Calculated properties

bulk 2H-WSe2 in P63/mmc, #194, gold diffusing interstitially, q=+1; HSE06 (remark: r2SCAN's barrier changed by -0.12 eV from the smaller supercell to the larger, so it may not be converged in the cell's size); ΔEm for migration in the (0 0 1) plane 0.41 eV
CaTi2O4-type MgAl2O4, aluminum-site beryllium (Be_Al), in the growth that favours it most; r2SCAN with HSE06 band edges (remark: further charges may be stable); defect formation energy at the valence band maximum (q = +1) 3.25 eV; defect formation energy at the valence band maximum (q = 0) 2.79 eV; defect formation energy at the valence band maximum (q = -1) 4.67 eV
wurtzite GaN, gallium-site ruthenium (Ru_Ga); r2SCAN with HSE06 band edges (remark: further charges may be stable); number of singly occupied orbitals in the +3 charge state 2; number of singly occupied orbitals in the +2 charge state 1; number of singly occupied orbitals in the +1 charge state 0.00; number of singly occupied orbitals in the 0 charge state 1
YScZnGa(100) slab in F-43m, #216, terminated by ZnGa over YSc; r2SCAN; work function Φ 4.37 eV
BaHf(PO4)2 in C2/m, #12, vacancy on the barium sublattice (V_Ba); r2SCAN with HSE06 band edges; (2-/-) defect level above the top of the valence band 2.10 eV; (2-/-) defect level below the bottom of the conduction band 4.73 eV
ordered W0.25Mo0.75(001) slab in P4/mmm, #123, terminated by Mo over Mo and W; r2SCAN; work function Φ 3.77 eV
Nd2Te3(101) slab in Pnma, #62, terminated by Te over Te and NdTe; r2SCAN+rVV10 (remark: 4f levels left out); calculated band gap at the surface 0.14 eV
ZnTa2O6 in Pbcn, #60, tantalum on the zinc site (Ta_Zn), in the growth that favours it most; r2SCAN with HSE06 band edges (remark: further charges may be stable); defect formation energy at the valence band maximum (q = +3) -10.58 eV; defect formation energy at the valence band maximum (q = +1) -2.25 eV
Si2ON2 in Cmc21, #36, silicon-site indium (In_Si); HSE06 (remark: further charges may be stable); spectral width of the emission at room temperature (e⁻ capture, initial q = 0) 0.76 eV
AlAs, Fe migration by the interstitial mechanism, zinc-blende, charge 0, unpaired electrons: 2; RPA+ on r2SCAN's orbitals; Em (3D) 0.66 eV
Al2AsP in P-4m2, Mg on Al's site; r2SCAN with HSE06 band edges (remark: further charges may be stable); number of singly occupied orbitals in the 0 charge state 1; number of singly occupied orbitals in the -1 charge state 0.00
stannite Cu2CdGeSe4 in I-42m, (101) surface, ending in half a plane of Cd over Se, from the bulk band edges; HSE06; E_vac − E_VBM 5.39 eV